PBEsol run on Ba2LaRh (P4/nmm) finished: lowest optical phonon frequency at Γ (imaginary shown as negative) = 20.13 cm^-1
MACE-MPA-0 (machine-learned potential) run on Fe5Ga (C2/m) finished: lowest optical phonon frequency at Γ (imaginary shown as negative) = 136.3 cm^-1
PBEsol run on Hf5PtZn4 (P4/mmm) finished: lowest optical phonon frequency at Γ (imaginary shown as negative) = 48.20 cm^-1
BEEF-vdW run on CoAl3 (P6_3/mmc) finished: lowest optical phonon frequency at Γ (imaginary shown as negative) = 116.7 cm^-1
MACE-MPA-0 (machine-learned potential) run on MoMn2Ga (Fm-3m) finished: lowest optical phonon frequency at Γ (imaginary shown as negative) = 204.4 cm^-1
MACE-MPA-0 (machine-learned potential) run on IrCo4Ni2 (R3m) finished: lowest optical phonon frequency at Γ (imaginary shown as negative) = 56.54 cm^-1
PET-MAD-S 1.6 (machine-learned potential) run on Mo4Rh5Zn (P4/mmm) finished: lowest optical phonon frequency at Γ (imaginary shown as negative) = 57.66 cm^-1
MACE-MPA-0 (machine-learned potential) run on Ag3Cu (R-3m) finished: lowest optical phonon frequency at Γ (imaginary shown as negative) = 26.78 cm^-1
PBEsol run on Zr4Mn (I4/m) finished: lowest optical phonon frequency at Γ (imaginary shown as negative) = 61.53 cm^-1
SevenNet-l3i5 (machine-learned potential) run on BaSe2S (P-42_1m) finished: lowest optical phonon frequency at Γ (imaginary shown as negative) = -37.49 cm^-1
MACE-MPA-0 (machine-learned potential) run on TiRuIrAl (F-43m) finished: lowest optical phonon frequency at Γ (imaginary shown as negative) = 192.2 cm^-1
PBEsol run on In3P2As (Pmn21) finished: lowest optical phonon frequency at Γ (imaginary shown as negative) = 42.99 cm^-1
MACE-MPA-0 (machine-learned potential) run on Al2PAs (I-42d) finished: lowest optical phonon frequency at Γ (imaginary shown as negative) = 117.0 cm^-1
PBEsol run on SrV2O6 (C2/m) finished: lowest optical phonon frequency at Γ (imaginary shown as negative) = 92.18 cm^-1
PBEsol run on CaPb2Te3 (P-3m1) finished: lowest optical phonon frequency at Γ (imaginary shown as negative) = 47.71 cm^-1
MACE-MPA-0 (machine-learned potential) run on Na2Pb2S3 (C2/m) finished: lowest optical phonon frequency at Γ (imaginary shown as negative) = 41.45 cm^-1
r2SCAN run on CsLiCd3O4 (Cm) finished: lowest optical phonon frequency at Γ (imaginary shown as negative) = 57.09 cm^-1
PBEsol run on Y3RuAl3Sn2 (P-62m) finished: lowest optical phonon frequency at Γ (imaginary shown as negative) = 111.0 cm^-1
PBEsol run on ZrPdGe (P2_1/m) finished: lowest optical phonon frequency at Γ (imaginary shown as negative) = 75.28 cm^-1
PBEsol run on ZnIn4P4S (R3m) finished: lowest optical phonon frequency at Γ (imaginary shown as negative) = 36.64 cm^-1
PBEsol run on Pb4SnTe5 (I4/mmm) finished: lowest optical phonon frequency at Γ (imaginary shown as negative) = 14.76 cm^-1
MACE-MPA-0 (machine-learned potential) run on CaMg3Zn (P2_1/m) finished: lowest optical phonon frequency at Γ (imaginary shown as negative) = 80.74 cm^-1
MACE-MPA-0 (machine-learned potential) run on ordered Hf1.5Ti0.5Pd (P4mm) finished: lowest optical phonon frequency at Γ (imaginary shown as negative) = 61.01 cm^-1
PET-MAD-S 1.6 (machine-learned potential) run on Fr2TeS2 (Cmc2_1) finished: lowest optical phonon frequency at Γ (imaginary shown as negative) = 17.51 cm^-1
Stillinger-Weber (force field) run on CdHg4SeTe4 (Imm2) finished: lowest optical phonon frequency at Γ (imaginary shown as negative) = 31.16 cm^-1
PBEsol run on TaWCN (P-6m2) finished: lowest optical phonon frequency at Γ (imaginary shown as negative) = 105.9 cm^-1
PBEsol run on RuRh2Co2Al5 (Cm) finished: lowest optical phonon frequency at Γ (imaginary shown as negative) = 163.5 cm^-1
SevenNet-l3i5 (machine-learned potential) run on La2Pd6Al (P-3m1) finished: lowest optical phonon frequency at Γ (imaginary shown as negative) = 71.28 cm^-1
SevenNet-0 (machine-learned potential) run on SrZn2P2 (I4/mmm) finished: lowest optical phonon frequency at Γ (imaginary shown as negative) = 51.31 cm^-1
r2SCAN run on Y2RuFe3 (P6_3/mmc) (remark: doubtful) finished: lowest optical phonon frequency at Γ (imaginary shown as negative) = 82.32 cm^-1
PET-OMat-S+D3(BJ) (machine-learned potential) run on MgCd4Se5 (Cm) finished: lowest optical phonon frequency at Γ (imaginary shown as negative) = 35.58 cm^-1
SevenNet-0 (machine-learned potential) run on HgZn3STe3 (P3m1) finished: lowest optical phonon frequency at Γ (imaginary shown as negative) = 21.65 cm^-1